* HCHO(a) → HCO(a) + H(a) on the (110) face of CsCl-prototype RuSi terminated by both Ru and Si: rev-vdW-DF2 r(C···H) of the scissile bond in the transition structure 1.63 Å, magnitude of the TS imaginary frequency with the slab atoms held fixed 615 cm-1, net adsorbate charge at the transition state from Bader analysis -1.01 e, zero-point energy correction to the forward activation energy -0.14 eV
* step in which adsorbed CH3C(O)NCH and adsorbed O react to give adsorbed CH3C(O)NC and adsorbed OH on Rh(111): rev-vdW-DF2 r(C···H) of the scissile bond in the transition structure 1.46 Å, H-O bond length in the transition state (forming bond) 1.19 Å, magnitude of the TS imaginary frequency with the slab atoms held fixed 1438 cm-1, net adsorbate charge at the transition state from Bader analysis -1.04 e, zero-point energy correction to the forward activation energy -0.18 eV
* Ti(C2H5)(CH3)Cl2_ads → Ti(C2H4)(CH3)Cl2_ads + H_ads on aluminum-terminated Al3Ti(110): rev-vdW-DF2 (remark: further bonds break past the saddle) r(C···H) of the scissile bond in the transition structure 1.58 Å, magnitude of the TS imaginary frequency with the slab atoms held fixed 492 cm-1, net adsorbate charge at the transition state from Bader analysis -1.52 e, zero-point energy correction to the forward activation energy -0.12 eV
* reaction Ru(tmm)* → Ru(CH2C(CH)CH2)* + H* on Al-terminated RuAl(100), tmm: trimethylenemethane: rev-vdW-DF2 (remark: the barrier may be too low, as DFT didn't follow the whole path) r(C···H) of the scissile bond in the transition structure 1.40 Å, magnitude of the TS imaginary frequency with the slab atoms held fixed 704 cm-1, net adsorbate charge at the transition state from Bader analysis -2.26 e, zero-point energy correction to the forward activation energy -0.18 eV